Q: What does r2SCAN+rVV10 give for the reaction Si-O + NH3 → Si-NH2 + H-O of one molecule with one Si-O bond in low-density amorphous SiO2 network (at one 1.61 Å bond picked as typical, with the attacked Si bonded to 4 O, and the leaving O to 2 Si at an angle of 146° to the bond) (remark: this method missed its lab check on reaction energies; the glass is a bond-switching model)?
A: The ΔG of reaction at 25 °C, 1 bar per gas is 1.49 eV, the ΔG of reaction at 400 °C, 1 bar per gas is 2.08 eV and the ΔG of reaction at 900 °C, 1 bar per gas is 2.81 eV.